At the DFT (PBEsol) level, the Rh-Ni-Pt compound Rh21Ni2Pt (Immm, No. 71) shows an electronic density of states near the Fermi level (within about 0.4 eV) of 1.458 states/eV per atom, a spin polarization near EF of -0.48 %, a maximum site-projected spin moment of 0.619 μ_B and a formation energy referenced to the Fm-3m phases of Rh7Pt and Rh7Ni of 0.543 meV/atom.
At the GFN1-xTB (tight binding) level, a neutral Se-site vacancy (V_Se) (site 4 of 4) in ordered PtSSe0.8Te0.2 (P3m1, No. 156) (45-atom supercell) shows an electronic density of states near the Fermi level (within about 0.4 eV) of 0.312 states/eV per atom.
At the MVS level, a substitutional Fe impurity at the Cr site (Fe_Cr) in β-dichromium nitride (16.7% Fe-doped) (remark: doubtful) shows an electronic density of states near the Fermi level (within about 0.4 eV) of 0.786 states/eV per atom, a spin polarization near EF of -33.06 %, a net spin magnetisation per cell of 0.839 μ_B and a maximum site-projected spin moment of 2.753 μ_B.
At the optPBE-vdW level, Ge5 La8 Te1 (I-4, No. 82) shows an electronic density of states near the Fermi level (within about 0.4 eV) of 0.758 states/eV per atom.
At the DFT (r2SCAN) level, Ag substituting for Au in Ca4AuBi3 (P4/mmm) (1 in 4) (remark: doubtful) shows an electronic density of states near the Fermi level (within about 0.4 eV) of 0.292 states/eV per atom.
According to r2SCAN+SOC, Zr3Ta2Ti3Si8 (Pm) has an electronic density of states near the Fermi level (within about 0.4 eV) of 0.454 states/eV per atom.
According to GAM, a substitutional Au impurity at the Pt site (Au_Pt) (next to 4 Co, 4 Mn, 2 Ni and 2 Pt) in Mn-Co-Pt-Ni compound Mn3Co2Pt2Ni5 (Pm, No. 6) (1 in every 4 substituted) has an electronic density of states near the Fermi level (within about 0.4 eV) of 0.991 states/eV per atom, a spin polarization near EF of -52.83 %, a net spin magnetisation per cell of 35.79 μ_B and a maximum site-projected spin moment of 3.589 μ_B.
At the DFT (PBEsol) level, Pb substituting for Al (site 4 of 4) in MnAl5 (P21/m) (1 in 30) shows an electronic density of states near the Fermi level (within about 0.4 eV) of 0.516 states/eV per atom.